DFT results

formula & system & theory & remark & result \\
\hline
RhCl(CO)2* + H* → Rh(CO)2* + HCl* on Rh(111) predosed to 11.9 H per nm² & simulation cell of 1.01 nm² in the surface plane & harmonic transition-state theory on rev-vdW-DF2 & this method missed its lab check on clean surfaces' barriers; no saddle was found on the path; may be too fast, as any rise to the separated fragments isn't counted & log10 k_fwd (s⁻¹ per site, unit coverages) at 200 °C 0.8; log10 k_fwd (s⁻¹ per site, unit coverages) at 300 °C 3.5; log10 k_fwd (s⁻¹ per site, unit coverages) at 400 °C 5.5 \\
the reaction N2O* → N2* + O* on Cu(111) & - & harmonic transition-state theory on RPBE//rev-vdW-DF2 & the saddle is mainly another motion than the bond's breaking & log10 of the forward rate constant in s⁻¹ at 200 °C 3.1; log10 of the forward rate constant in s⁻¹ at 300 °C 4.5; log10 of the forward rate constant in s⁻¹ at 400 °C 5.4; base-10 logarithm of the per-site reverse rate constant in s⁻¹ at 300 °C and unit coverages -11.4; log10 of the reactive sticking coefficient at 300 °C -10.6 \\
reaction N2H4* + Br* → NH2NH* + HBr* on the Mo(111) surface & - & harmonic transition-state theory on RPBE//rev-vdW-DF2 & - & log10 k_fwd (s⁻¹ per site, unit coverages) at 200 °C -1.8; log10 k_fwd (s⁻¹ per site, unit coverages) at 300 °C 0.9; log10 k_fwd (s⁻¹ per site, unit coverages) at 400 °C 2.7; base-10 logarithm of the per-site reverse rate constant in s⁻¹ at 300 °C and unit coverages 10.7 \\
surface step SiF3CH3(ads) → SiF2CH3(ads) + F(ads) on CsCl-structured RuSi(110) with mixed Ru/Si termination & - & harmonic transition-state theory on rev-vdW-DF2 & this method missed its lab check on barriers & log10 of the forward rate constant in s⁻¹ at 200 °C 0.4; log10 of the forward rate constant in s⁻¹ at 300 °C 2.4; log10 of the forward rate constant in s⁻¹ at 400 °C 3.8; base-10 logarithm of the per-site reverse rate constant in s⁻¹ at 300 °C and unit coverages 2.9; log10 of the reactive sticking coefficient at 300 °C -10.9 \\
the reaction MoF* → Mo* + F* on Mo/N-terminated β-Mo2N(001) & - & harmonic transition-state theory on optB88-vdW//rev-vdW-DF2 & the same calculation in rev-vdW-DF2 missed its lab check on barriers & log10 of the forward rate constant in s⁻¹ at 200 °C 1.5; log10 of the forward rate constant in s⁻¹ at 300 °C 3.4; log10 of the forward rate constant in s⁻¹ at 400 °C 4.7; base-10 logarithm of the per-site reverse rate constant in s⁻¹ at 300 °C and unit coverages 9.3 \\
the reaction CH3C(O)O* + O* → CH2C(O)O* + OH* on Co(0001) & - & harmonic transition-state theory on r2SCAN+rVV10//rev-vdW-DF2 & the same calculation in rev-vdW-DF2 missed its lab check on barriers & log10 k_fwd (s⁻¹ per site, unit coverages) at 200 °C 2.6; log10 k_fwd (s⁻¹ per site, unit coverages) at 300 °C 4.2; log10 k_fwd (s⁻¹ per site, unit coverages) at 400 °C 5.3; base-10 logarithm of the per-site reverse rate constant in s⁻¹ at 300 °C and unit coverages 7.7 \\
loss of one I atom from adsorbed SiClI3 to the surface, forming SiClI2* and I*, on Si-terminated MoSi2(112) in the tetragonal phase & - & harmonic transition-state theory on r2SCAN+rVV10//rev-vdW-DF2 & the same calculation in rev-vdW-DF2 missed its lab check on barriers; an adsorbate has partly split; the saddle is mainly another motion than the bond's breaking; further bonds break past the saddle & log10 of the forward rate constant in s⁻¹ at 200 °C 10.8; log10 of the forward rate constant in s⁻¹ at 300 °C 11.1; log10 of the forward rate constant in s⁻¹ at 400 °C 11.3 \\
transfer of one hydrogen atom from (CH3)2NNH2* to the surface, leaving CH3N(CH2)NH2*, on Ru(0001) initially covered with 1.9 EtCp groups/nm² & simulation cell of 1.59 nm² in the surface plane & harmonic transition-state theory on rev-vdW-DF2 & this method missed its lab check on clean surfaces' barriers; may be too fast, as any rise to the separated fragments isn't counted & log10 of the forward rate constant in s⁻¹ at 200 °C 6.0; log10 of the forward rate constant in s⁻¹ at 300 °C 7.1; log10 of the forward rate constant in s⁻¹ at 400 °C 7.9 \\